formula & system & theory & remark & result \\
\hline
CHCHCHC(CH)CHC adsorbed on Ru(0001) & - & r2SCAN+rVV10//rev-vdW-DF2 & the same calculation in rev-vdW-DF2 missed its lab check & formation energy with CH$_{4}$(g) and H$_{2}$(g) as reference states 6.51 eV \\
oxygen interstitial (O_i) in low-density amorphous InGaZnO$_{4}$, density 4.75 g/cc & at a site where it rests at charge 0 as a peroxide ion, with O bonded to Ga at 1.94 Å, Zn at 2.21 Å, and O bonded to Ga at 2.05 Å, In at 2.21 Å, Fermi level at the conduction band minimum, against ½O2 & DD-PBE0 & a learned potential made the glass; not checked against measurements, and a related check on crystals missed; one site in one model; includes a lasting rearrangement of the glass & formation energy in charge state -2 -3.07 eV \\
MoO2(CH3C(O)CC(CH3)O)(acac) adsorbed on Mo(110) & acac: acetylacetonate & RPBE//rev-vdW-DF2 & the same calculation in rev-vdW-DF2 missed its lab check; close to its periodic image, so may depend on the cell's size & formation energy relative to Mo(s), CH$_{4}$(g), H$_{2}$O(g) and H$_{2}$(g) 10.17 eV \\
interstitial N$_{2}$ in an amorphous In–Ga–Zn oxide with atomic ratio In:Ga:Zn = 2:2:1 & at a site beside a void where it rests at charge 0 as an N2 molecule, with N bonded to Zn at 2.25 Å, and N bonded to no metal, Fermi level at the conduction band minimum, against N2 gas & HSE06 (relaxed in HSE06) & a learned potential made the glass; not checked against measurements; without dispersion; one site in one model; includes a lasting rearrangement of the glass & formation energy in charge state 0 1.12 eV \\